Sr2GeI6 in #166 was studied in r2SCAN+rVV10, where its conduction-band density-of-states effective mass equals 0.65 m₀, its effective conduction band density of states (300 K) equals 1.3e+19 cm⁻³, its ΔE to next CB equals 0.77 eV, its hole effective mass equals 1.5 m₀, its m*_DOS,h equals 2.7 m₀ and its effective DOS Nv (T = 300 K) equals 1.1e+20 cm⁻³.